DFT results

Formula & System & Method & Remark & Initial-state O 1s core-level shift (CLS) from the mean O binding energy in the defect-free film [eV] & Initial-state contribution to the O 1s binding energy shift, referenced to the same atom with no defect present [eV] \\
\hline
amorphous InGaZnO4 & O atom (bonded to 2 In, 1 Ga and 1 Zn; 2.98 Å from the defect) at interstitial H (charge -1; as H on metal; nearest metals Zn at 1.7 Å, In at 2.1 Å, Zn at 2.9 Å, Ga at 3.0 Å and In at 3.2 Å) & r2SCAN & not checked against measurements; a learned potential made the glass; usually not the lowest form at this charge; includes a lasting rearrangement of the glass; without the cell's charged background, about 0.2 eV higher per unit of positive charge; with the core hole its sign may differ & 0.12 & 0.09 \\